{"formula": "AgAlSeS", "sg": "I212121", "xc": "HSE06+D3", "net magnetic moment μ [Bohr magnetons per atom]": 0.00}
{"formula": "La₃CuGeSe₇", "sg": "P6₃", "xc": "HSE06 hybrid DFT", "theoretical band-gap energy [eV]": 2.15, "experiment": "band gap = 2.0 eV (hexagonal, approximate value)"}
{"formula": "Na₃Cu₂FeO₆(101̄) surface", "sg": "C2/m", "xc": "r2SCAN+U", "surface energy per unit area [J/m²]": 0.71}
{"formula": "anti-Ruddlesden–Popper Ca₄Bi₂O", "xc": "HSE06 hybrid DFT", "theoretical E_g^dir [eV]": 1.76, "ρ [g/cm^3]": 5.31, "ΔE vs. competing phases [meV atom⁻¹]": -53}